DFT results

| crystal | case | method | remark | diffusion barrier in the (0 0 1) plane [eV] |
|---|---|---|---|---|
| LiTaO3 | V_O-mediated N_O diffusion, rhombohedral, 1+ charge state | RPA+ on HSE06's orbitals | this method missed its lab check | 1.82 |